formula; method; log₁₀ of contact resistivity ρc in Ω-cm²
gallium impurity occupying silicon site 1 in plane 3, surrounded by 4 Si, at an amorphous Ti0.50Si0.50 contact on silicon (sample 2); a tunnelling model on HSE06 + spin-orbit coupling; -8.54